- GaIn₂La₃ (No. 164): r²SCAN cell length a 5.504 angstrom, lattice parameter c 6.770 angstrom, calculated density 6.694 g/cm³, ⟨dNN⟩ 3.341 angstrom